| compound | symmetry | case | theory | result |
|---|---|---|---|---|
| SnHfO₄ | Cmmm | - | GW (G₀W₀@PBE) | calculated smallest direct gap 3.729 eV |
| MoRu₂CN₂ | P3m1 | - | PET-MAD-S 1.6 (machine-learned potential) | average volume per atom 10.4 A^3/atom |
| Pb₂Pd₃S₂ | R-3m | -1% uniaxial strain along [11-20] | PET-MAD-S 1.6 (machine-learned potential) | ΔE vs. the undeformed cell 0.395 meV per atom; stress along the uniaxial loading direction (positive for tension) -0.546 GPa |
| GaInPSb | Pm | -0.75% biaxial strain in the (001) plane | DFT-PBE | average volume per atom 27.9 A^3/atom |
| Ta₂CS | R-3m | - | DFT-PBE | lowest zone-centre optic mode frequency (negative when imaginary) 150.1 1/cm |
| In3GaP3As | Pmm2 | +2.4% biaxial strain in the (001) plane | PW91 | average volume per atom 26.2 A^3/atom |
| Zn₅Mg₂STe₆ | R3m | - | SevenNet-0+D3(BJ) (machine-learned potential) | elastic modulus C44 11.26 GPa |
| Cd₃Nb₂Sb₄ | P-43m | - | DFT-PBEsol | mean density of states in a window of roughly ±0.2 eV centred on E_F 0.764 states/eV per atom |